formula	space group	case	theory	ground-state q_Bader(Si) [e]	Δq_Bader(Si) relative to the pristine bulk [e]
alpha-quartz SiO2	P3_221	Pt at an interstitial site (Pt_i), charge 0, atom: Si with 4 O at 1.64 to 1.80 Å and 1 Pt at 2.31 Å, 2.3 Å from the defect	r²SCAN	3.14	-0.09